{"compound": "Ge₃C", "space_group": "P3m1, No. 156", "method": "DFT (PBE)", "N(E) within ~0.4 eV of EF [states/eV per atom]": 0.205}
{"compound": "Ti₂PBr", "space_group": "P6̄m2, No. 187", "method": "DFT (PBE)", "incompressibility [GPa]": 91}